Computed values

- sinoite (Si2ON2), F-for-O substitution (FO): r2SCAN with HSE06 band edges (remark: the carriers may be the host's own; a further charge may be stable; this method missed its lab check) highest stable charge q 1 e, minimum stable charge q_min -1 e